Calculated properties

* orthorhombic Y2GeAs (Cmcm, no. 63): DFT (r2SCAN) enthalpy of formation -1.40 eV per atom
* orthorhombic Pb3S2Se(100) surface (Immm, no. 71), t_film = 10.5 Å: DFT (r2SCAN) electron affinity (EA) 4.22 eV
* trigonal EuMg2Sb2 (P-3m1, no. 164), Yb at the Eu position (YbEu), 1 of 6 replaced: DFT-PBEsol density of states within about 0.4 eV of the Fermi energy 1.692 states/eV per atom, spin polarisation in the vicinity of the Fermi level 70.01 %, net spin magnetization integrated over the cell 34.99 Bohr magnetons, largest single-site spin moment (m_max) 6.836 Bohr magnetons
* SrHN (Pnma), (010) surface, 9.7 Å film: DFT-PBEsol slab thickness between the outermost nuclei 8.873 Å, separation of the closest pair of atoms 1.041 Å
* triclinic Li3AgHg2Si2Se8 (P1, no. 1): PET-MAD-S 1.6 (machine-learned potential) transverse acoustic velocity vT in polycrystalline form 1.645 km s⁻¹, Debye temperature (elastic) 188.8 K
* cubic NpTe (neptunium monotelluride) (Fm-3m, no. 225), (110) face, t_film = 10.8 Å: DFT (LDA) (remark: doubtful) density of states within about 0.2 eV of the Fermi energy 4.883 states/eV per atom
* MgNi2Si2, (100) slab, slab thickness of about 11 Å, indexed in the ordered cell, Mg atoms nearest the surface replaced with In: PBEsol+DMFT long-time d-shell moment in the paramagnet (maximum over sites) 0.051 Bohr magnetons, largest instantaneous d-shell magnetic moment 0.965 Bohr magnetons, quasiparticle mass renormalisation 1.127
* monoclinic Na2CrF4 (P2_1/c, no. 14): N12 largest single-site spin moment (m_max) 3.643 Bohr magnetons